| Formula | Symmetry | System | Functional | Bulk modulus B [GPa] |
|---|---|---|---|---|
| Au$_3$Pt$_4$ | R3 | - | PET-OMAD-S (machine-learned potential) | 221 |
| Ag$_6$AlCd | P4/mmm | - | r2SCAN meta-GGA | 102 |
| MnPd$_5$Sb | P4/mmm | - | DFT-LDA | 180 |
| In$_2$Ir$_2$Nb$_3$PdZn | Amm2 | - | MACE-MPA-0 (machine-learned potential) | 167 |
| ordered In$_{0.375}$Ga$_{0.625}$As$_{0.875}$Sb$_{0.125}$ | Pm | - | PET-OMat-S (machine-learned potential) | 50 |
| Zr2B3 | Cmcm | - | DFT (PBEsol) | 215 |
| Co$_3$Rh | Imm2 | - | PET-OMat-S (machine-learned potential) | 138 |
| ordered Mg$_{0.25}$Hg$_{0.25}$Zn$_{0.5}$Te | Ama2 | - | PET-OMAD-S+D3(BJ) (machine-learned potential) | 47 |
| BiNSc$_3$ | Pm$\bar{3}$m | - | DFT (PBEsol) | 109 |
| Sc3Al | Pm-3m | - | DFT (PBEsol) | 68 |
| TlIn4I5 | R-3m | - | PBEsol0 | 17 |
| Mg2CoAl | P63/mmc | - | DFT (PBEsol) | 77 |
| GaMoNi$_2$ | P4/mmm | - | r2SCAN meta-GGA | 215 |
| CIn$_2$Sr$_4$ | I4$_1$/amd | - | MACE-MPA-0 (machine-learned potential) | 28 |
| La$_3$PbRu | Pm$\bar{3}$m | in the unit cell of La$_3$RuSn | r2SCAN meta-GGA | 57 |
| La$_2$Pt$_5$Si$_2$ | P4/mmm | - | SevenNet-0 (machine-learned potential) | 132 |
| HgMgPbSnTe$_4$ | P2/m | - | MACE-MPA-0 (machine-learned potential) | 40 |
| GeSSr$_3$ | Pm$\bar{3}$m | - | BEEF-vdW | 29 |
| Al$_2$Co | Fm$\bar{3}$m | - | DFT (PBEsol) | 125 |
| Fe$_3$Hf$_2$Mn | R$\bar{3}$m | - | PET-OMat-S (machine-learned potential) | 128 |
| FePd$_2$Zr | I4/mmm | - | HSE06 hybrid DFT | 150 |
| GaPu | Cmmm | - | MACE-MPA-0 (machine-learned potential) | 72 |
| GaAlAsSb | P2/m | - | PET-OMAD-S (machine-learned potential) | 51 |
| CdHf$_6$SiZn$_4$ | Cmmm | - | r2SCAN meta-GGA | 117 |
| Cl$_3$FeRb | Pm$\bar{3}$m | - | r2SCAN meta-GGA | 40 |
| Cs$_3$O$_4$Ru | I4/mmm | - | PET-OMat-S (machine-learned potential) | 29 |
| BrLaO$_2$Sn | Cm | - | MACE-MPA-0 (machine-learned potential) | 45 |
| BIrO$_3$ | R$\bar{3}$c | - | r2SCAN meta-GGA | 247 |
| VCoSi | F-43m | - | DFT (PBEsol) | 211 |
| Co$_2$MnNi$_9$ | P4/mmm | - | r2SCAN meta-GGA | 205 |
| MoRh$_6$Sn | P4/mmm | - | SevenNet-0 (machine-learned potential) | 238 |
| Au$_2$PtSc | P4/mmm | - | SevenNet-0 (machine-learned potential) | 143 |